Simulation summary

Crystal	Symmetry	Method	Volume [Å³ per atom]
Al3OF7	Cmcm, No. 63	r2SCAN	9.9